Computed values

With HSE06 on r2SCAN geometries, we obtain for a Zn atom (neighbours O at 1.94, 1.95, 1.98 and 2.00 Å; nearest metal Zn at 2.70 Å; 4.2 Å from the defect) at an O vacancy (charge +1; the missing O was bonded to 2 Ga and 1 Zn; nearest metals Ga at 1.4 Å, Ga at 1.7 Å, Zn at 2.6 Å, Zn at 3.1 Å and Zn at 3.2 Å) in amorphous Ga-Zn oxide (Ga:Zn = 1:5) (remark: a learned potential made the glass; the structure isn't a minimum in HSE06; this form is never the stable one in HSE06) a local s spin magnetization inside the PAW sphere of 0.002 electrons, an atomic p spin population (PAW sphere) of 0.005 electrons and a l = 2 spin population in the atom's PAW augmentation sphere of 0.004 electrons.
With HSE06 on r2SCAN geometries, we obtain for a Ga atom (neighbours O at 1.80, 1.80, 1.87 and 1.88 Å; nearest metal Ga at 2.86 Å; 2.11 Å from the defect) at an O vacancy (charge +1; the missing O was bonded to 3 Ga; nearest metals Ga at 1.8 Å, Ga at 2.1 Å, Ga at 3.0 Å, Ga at 3.2 Å and Ga at 3.3 Å) in Ga2O3 in the amorphous phase (remark: a learned potential made the glass; this form is never the stable one in HSE06) a local s spin magnetization inside the PAW sphere of 0.001 electrons, an atomic p spin population (PAW sphere) of 0.004 electrons and a l = 2 spin population in the atom's PAW augmentation sphere of 0.006 electrons.
With r²SCAN, we obtain for a Zn atom (neighbours O at 1.97, 2.00 and 2.11 Å; nearest metal Zn at 2.48 Å; 1.69 Å from the defect) at an O vacancy (charge +1; the missing O was bonded to 1 In and 3 Zn; nearest metals Zn at 1.7 Å, Zn at 2.3 Å, Zn at 2.4 Å, In at 2.6 Å and Zn at 3.3 Å) in a-In-Zn-O (cation ratio In:Zn = 1:5) (remark: a learned potential made the glass; this form is never the stable one in HSE06) a local s spin magnetization inside the PAW sphere of 0.055 electrons, an atomic p spin population (PAW sphere) of 0.040 electrons and a l = 2 spin population in the atom's PAW augmentation sphere of 0.021 electrons.
With r²SCAN, we obtain for an O atom (neighbours Ga at 1.82 Å (which has 3 O), Ga at 1.84 Å (4 O), Zn at 1.99 Å (4 O); 3.02 Å from the defect) at an O vacancy (charge +1; the missing O was bonded to 1 In, 1 Ga and 1 Zn; nearest metals Zn at 1.7 Å, Ga at 2.1 Å, In at 2.5 Å, Ga at 3.2 Å and Ga at 3.5 Å) in amorphous InGaZnO4 (cooled at 270 K/ps) (remark: a learned potential made the glass; this form is never the stable one in HSE06) a local s spin magnetization inside the PAW sphere of 0.002 electrons and an atomic p spin population (PAW sphere) of 0.055 electrons.
With LAK on r2SCAN geometries, we obtain for a Zn atom (neighbours O at 1.97, 1.97, 2.01 and 2.10 Å; nearest metal Ga at 3.11 Å; 3.7 Å from the defect) at an O vacancy holding one H (charge 0; as H on metal; the missing O was bonded to 2 Ga and 1 Zn; nearest metals Zn at 1.4 Å, Ga at 1.9 Å, Ga at 2.3 Å, Zn at 3.1 Å and Zn at 3.7 Å) in amorphous In-Ga-Zn oxide (In:Ga:Zn = 1:3:2) (remark: a learned potential made the glass; this form is never the stable one in HSE06) a local s spin magnetization inside the PAW sphere of 0.003 electrons, an atomic p spin population (PAW sphere) of 0.004 electrons and a l = 2 spin population in the atom's PAW augmentation sphere of 0.003 electrons.
Calculations on a Zn atom (neighbours O at 1.92, 1.93 and 1.93 Å; nearest metal Zn at 2.91 Å; 2.05 Å from the defect) at an O vacancy (charge +1; the missing O was bonded to 4 Zn; nearest metals Zn at 1.8 Å, Zn at 2.0 Å, Zn at 2.1 Å, Ga at 2.9 Å and Zn at 3.0 Å) in a-Ga-Zn-O (cation ratio Ga:Zn = 1:2) with HSE06 on r2SCAN geometries (remark: a learned potential made the glass; this form is never the stable one in HSE06) yield a local s spin magnetization inside the PAW sphere of 0.013 electrons, an atomic p spin population (PAW sphere) of 0.016 electrons and a l = 2 spin population in the atom's PAW augmentation sphere of 0.005 electrons.
Calculations on an O atom (neighbours Zn at 2.01 Å (which has 4 O), In at 2.17 Å (6 O), In at 2.18 Å (5 O), In at 2.32 Å (6 O); 2.54 Å from the defect) at interstitial H (charge 0; as H on metal; nearest metals Zn at 1.7 Å, In at 2.3 Å, Zn at 2.4 Å, Zn at 2.6 Å and In at 3.2 Å) in a-In-Zn-O (cation ratio In:Zn = 2:1) with LAK on r2SCAN geometries (remark: a learned potential made the glass; the structure isn't a minimum in HSE06; this form is never the stable one in HSE06) yield a local s spin magnetization inside the PAW sphere of 0.004 electrons and an atomic p spin population (PAW sphere) of 0.126 electrons.
Calculations on an In atom (neighbours O at 2.09, 2.17, 2.21 and 2.26 Å; nearest metal Zn at 3.01 Å; 2.01 Å from the defect) with the most spin in its sphere at an O vacancy (charge +1; the missing O was bonded to 2 In and 1 Zn; nearest metals In at 2.0 Å, Zn at 2.1 Å, In at 2.2 Å, In at 3.1 Å and In at 3.3 Å) in a-In-Zn-O (cation ratio In:Zn = 1:1) with LAK on r2SCAN geometries (remark: a learned potential made the glass; it may ionize in a larger cell; this form is never the stable one in HSE06) yield a local s spin magnetization inside the PAW sphere of 0.115 electrons, an atomic p spin population (PAW sphere) of 0.090 electrons and a l = 2 spin population in the atom's PAW augmentation sphere of -0.001 electrons.